Computed values

We ran VASP (PBEsol) on GaAs, doped with 10^19.5 cm⁻³ Be, grown at 480 °C with anion share 0.5 and found that its log₁₀ of the free-hole density n_h in cm⁻³ is 19.50, its log₁₀ solid solubility (cm⁻³) is 20.33 and its thermodynamic supersaturation is -0.313 eV.

We ran DFT-r2SCAN on Gd3Y2Pt2In (space group I-42m) (remark: the magnetic order is undecided) and found that its net magnetization is 1.0 μ_B/atom.

We ran DFT-PBEsol on Sr2ScSbO6 (space group C2/m) and found that its theoretical smallest direct band-gap energy E_g,dir is 3.68 eV.

We ran r2SCAN+rVV10 on PbTi2SnO6 (space group R3, rhombohedral) and found that its crystal density is 5.62 g/cm³, its energy above the convex hull of competing phases is 35 meV per atom and its cohesive energy (E_coh) is 5.93 eV atom⁻¹.

When the Pt3Sn overlayer on Re-covered Ir(111) held at 150 °C is calculated with our DFT code (PBE), the E_exch with layer 2 (minimum) is 1.38 eV, the ν(M–CO) of atop CO is 437 1/cm and the ν(C–O) of atop CO is 2049 1/cm.

When copper(II) dichromate (space group C2/c, monoclinic) is calculated with r2SCAN+U, the net magnetization is 0.1 μ_B/atom.

We ran r2SCAN+rVV10 on Sr2O(O2) (space group C2/m, monoclinic) and found that its formation energy from the elements is -2.5 eV atom⁻¹.

We ran DFT-r2SCAN on Hf5Ir2Pt9 (space group C2/m) and found that its crystal density is 19.28 g/cm³, its energy above the convex hull of competing phases is 99 meV per atom, its cohesive energy (E_coh) is 7.12 eV atom⁻¹ and its DOS at the Fermi level is 0.40 per eV per atom.

When the (0001) facet of Hf2N2Po (space group P-3m1, trigonal) is calculated with r2SCAN+rVV10, the surface formation energy is 0.7 J/m^2.

We ran Quantum ESPRESSO (PBE) on BP (3C polytype, 20 µm layer, dopant conc. 2E+15 cm⁻³) and found that its electrical breakdown voltage is 489 V, its peak breakdown field is 0.614 MV/cm and its field at which the electron ionization coefficient α equals 10⁴ cm⁻¹ is 0.762 MV/cm.

When Si: silicon with 1 C, 1 F and 1 H added, and 3 Si removed, in charge state −1, structure b9e848 is calculated with our DFT code (PBEsol), the ΔE vs. initial structure is 0.51 eV.

When rubidium monoxide (space group P-3m1, trigonal) is calculated with HSE06+D3, the net magnetization is 0.0 μ_B/atom.

We ran DFT-r2SCAN on ErPS (space group Pnma, orthorhombic) (remark: 4f moments left out) and found that its net magnetization is 0.0 μ_B/atom.

When a H interstitial in D011 nickel trialuminide is calculated with DFT-r2SCAN, the interstitial hydrogen binding energy is -0.65 eV, the relaxation volume Ω_rel of an interstitial hydrogen atom is 4.4 Å^3 and the net spin moment change of the simulation cell after inserting one hydrogen atom is 0.00 μB.

We ran DFT-HSE06 on LiZnAlF6 (space group P-31c) and found that its theoretical band gap is 8.6 eV.

When the (010) facet of Y2Ru2Rh3B4 (space group Fmmm, orthorhombic) is calculated with RPBE, the E_ad of N using RPBE is -1.10 eV.

We ran VASP (HSE06) on H on diamond (111) and found that its electron affinity is -1.45 eV.

We ran r2SCAN+rVV10 on the (110) facet of ThN2H2 (space group Pa-3, cubic) (remark: perhaps lowered by a distortion) and found that its surface formation energy is 0.9 J/m^2.

When NaSrBi2O6 (space group Pmc21) is calculated with DFT-r2SCAN, the V/N is 14 Å^3/atom.

We ran r2SCAN+rVV10 on the (001) surface of LiIn(IO3)4 (space group P-1) and found that its electron affinity (semilocal DFT) is 3.24 eV and its depth of the valence band maximum below the vacuum level in semilocal DFT is 7.13 eV.

When La2W2C3 (space group C2/m, monoclinic) is calculated with DFT-r2SCAN, the crystal density is 9.79 g/cm³, the energy above the convex hull of competing phases is 24 meV per atom, the cohesive energy (E_coh) is 6.90 eV atom⁻¹ and the DOS at the Fermi level is 0.33 per eV per atom.

We ran DFT-r2SCAN on CaB2C2 (space group I4/mcm, tetragonal) and found that its net magnetization is 0.0 μ_B/atom.

When NaCa3N (space group P6_3/mmc, hexagonal) is calculated with r2SCAN+rVV10, the formation energy from the elements is -0.5 eV atom⁻¹.

We ran DFT-PBEsol on the Al3InAs4-on-Ge7Sn stack (Ge7Sn strain +0.2%, anion-first sequence) and found that its absolute barrier strain is 0.289 %.

When Pb3Mg4TiO12 (space group P1, triclinic) is calculated with G0W0@r2SCAN, the theoretical QP gap at the G0W0 level is 2.97 eV.

We ran DFT-r2SCAN on Zr3Ti2Si3 (space group P6_3/mcm, hexagonal) and found that its V/N is 18 Å^3/atom.

When PaIr (space group Cmcm, orthorhombic) is calculated with DFT-r2SCAN, the net magnetization is 0.0 μ_B/atom.

When the (10-11) facet of hexagonal Ti6Sn5 is calculated with RPBE (remark: relaxed again to a volume 10% larger than its try's), the E_ad of Cl using RPBE is -2.29 eV, the *OH adsorption energy ΔE from RPBE is -1.87 eV and the ΔE_Cl* − ΔE_OH* from RPBE is -0.41 eV.

When Ca(PF6)F (space group P-1, triclinic) is calculated with PBEsol, at the excited state's structure, the energy depth of the 5d state of trivalent cerium below the conduction-band edge is 1.50 eV.

When AcZrN2 (space group R-3m, rhombohedral) is calculated with DFT-r2SCAN, the crystal density is 9.26 g/cm³, the energy above the convex hull of competing phases is 70 meV per atom, the cohesive energy (E_coh) is 6.24 eV atom⁻¹ and the DOS at the Fermi level is 0.27 per eV per atom.

When GaP grown in a hydrogen ambient (10^0 bar, 950 °C, anion share 0.5) with Zn at a doping level of 10^19.45 cm⁻³ and given a post-growth anneal at 550 °C is calculated with HSE (33% exact exchange) defect energies in mass action, the log₁₀ of the free-hole density n_h in cm⁻³ is 19.33 and the thermodynamic supersaturation is -0.00966 eV.

When the (001) surface of Pt5Au (space group P4/mmm) is calculated with PET-MAD (on structures that it relaxed, not DFT), the energy barrier for dissociating gaseous H2O on the surface from a machine learning force field (MLFF), with structures optimised by the same model is 0.48 eV and the energy barrier for H2O(ads) dissociation from a machine learning force field (MLFF), with structures optimised by the same model is 0.82 eV.